Crystal, Space group, Case, measured, Functional, Remark, Result
Ni3Ti3O8, "R-3m, No. 166", -, -, DFT-PBE, -, magnetic moment per atom 0.3 Bohr magnetons per atom
PtSSe, "P3m1, No. 156", "neutral platinum monovacancy (VPt) (site 3 of 4), 36-atom cell, chemical potentials of the pure elements", -, PBE+D3(BJ), -, ΔEf 2.8 eV
CaB6, Pm-3m, "(110) surface, 11.7 Å film", -, DFT-r2SCAN, -, surface energy γ 3.1 J m⁻²
NbTaAsP (010), "Imm2, No. 44", 3.4 Å thick film, -, DFT-PBEsol, -, EA 4.8 eV
HZO, "Pmmn, No. 59", -, -, HSE06@PBE, -, theoretical smallest direct gap 6.286 eV
Zr2PtZn, P4mm, "Al substituting for Zn, 25% Al", -, rVV10, -, average DOS within approximately ±0.4 eV of the Fermi level 0.616 states/eV per atom
HgMgSe2, "P3m1, No. 156", "neutral magnesium self-interstitial (Mg_i), 36-atom supercell", -, HSE06@PBE, -, theoretical largest energy gap near the Fermi level 1.103 eV; theoretical occupied-unoccupied gap 1.103 eV
GaInAs2 (11-20), "P3m1, No. 156", 4.2 Å thick film, -, r2SCAN+D4, -, EA 3.6 eV
AlGaPBr, -, sheet, -, DFT-PBEsol, -, E_f -0.4 eV/atom
chalcopyrite magnesium silicon nitride (110), -, 8.2 Å thick film, -, TPSS, -, valence band maximum below the vacuum level 5.3 eV
Zn2CdMgO4 (010), "Amm2, No. 38", 8.0 Å thick film, -, DFT-r2SCAN, -, surface energy γ 2.3 J m⁻²
GeSb2Se4, "R3m, No. 160", "titanium at the antimony position (TiSb) (site 1 of 2), Ti doping level: 25%", -, rev-vdW-DF2, -, total spin magnetic moment of the cell 1 μ_B; maximum atom-resolved spin moment 0.782 μ_B
SnNb3S8, "Imm2, No. 44", "neutral niobium monovacancy (VNb) (site 2 of 2), 24-atom cell, chemical potentials of the pure elements", -, DFT-r2SCAN, doubtful: it includes the strain energy of another functional's geometry, ΔEf 3.8 eV
Mo2Nb3Ta, "P-3m1, No. 164", -, -, DFT (LDA), -, average DOS within approximately ±0.4 eV of the Fermi level 0.841 states/eV per atom
c-boron arsenide (110), -, 6.8 Å thick film, -, PBE+D3(BJ), -, EA 4.8 eV
Nb2AsP, "Imm2, No. 44", -, -, DFT-PBE, -, E_f -0.9 eV/atom
FeCeSi (100), "P4/nmm, No. 129", 4.0 Å thick film, -, SevenNet-l3i5 (machine-learned potential), -, surface energy γ 1.2 J m⁻²
RuW, "Amm2, No. 38", -, "RuW (phase not stated): band gap = 0 eV (a metal, no gap)", DFT-PBE, -, theoretical energy gap 0.0 eV
zinc-blende CdTe, F-43m, "(110) surface, 9.1 Å film", bulk CdTe (F-43m): band gap = 1.45 eV (298 K), DFT-HSE06, -, theoretical smallest direct gap 2.315 eV
GdNiSi, P4/nmm, -, -, PET-OMat-S (machine-learned potential), -, incompressibility 87 GPa
AlBAs2 (11-20), "R3m, No. 160", 9.3 Å thick film, -, revPBE+D3(BJ), -, theoretical energy gap 0.5 eV
yttrium niobate, "P21, No. 4", -, -, DFT-PBE, -, total (electronic + ionic) dielectric constant 22
zinc-blende SiGe, "F-43m, No. 216", -, -, PET-OMAD-S (machine-learned potential), -, Hill shear modulus 46.33 GPa; VRH Young's modulus 115.7 GPa; second-order elastic constant C11 121.0 GPa; second-order elastic constant C12 54.60 GPa; second-order elastic constant C44 57.91 GPa; Poisson's ratio (Voigt–Reuss–Hill average) 0.249
Ge2SiC (11-20), "P3m1, No. 156", 5.3 Å thick film, -, DFT-PBEsol, -, average DOS within approximately ±0.2 eV of the Fermi level 0.518 states/eV per atom